Calculated properties

Within r2SCAN, the L10 VPt (110) surface (9.4 Å film) is found to have a work function Φ of 4.70 eV.
TiNbC in R3m was studied in HSE06, where its theoretical bandgap equals 0.00 eV.
A neutral bromine-on-sulfur antisite defect in LuSBr in Pmmn (24-atom cell, from the pure elements) was studied in r²SCAN+D3(BJ), where its E_f equals 1.78 eV.
Within PBEsol, the ZnSnF6 (10-10) surface in R-3 (6.0 Å film) is found to have a CBM depth below vacuum of 6.14 eV.